DFT results

PBEsol gives an iodine-for-tellurium substitution (next to 1 Hg, 1 Mg and 2 Zn) in ordered Mg0.5Hg0.25Zn0.25Te in Pm (1/16 substitution) a substitutional energy of 0.43 eV. PBEsol gives a gallium-for-germanium substitution (site 2 of 3) in La2PdAu3Ge4 in P-4m2 (1/16 substitution) (remark: doubtful) a substitutional energy of -0.35 eV. PBEsol gives a zinc-for-bismuth substitution in Bi2S3O12 in C2/c (1/4 substitution) a substitutional energy of 2.35 eV. optPBE-vdW gives a bismuth-for-platinum substitution in Pt3In2 in P6_3/mmc (1/24 substitution) (remark: doubtful: it includes the strain energy of another functional's geometry) a substitutional energy of 1.79 eV.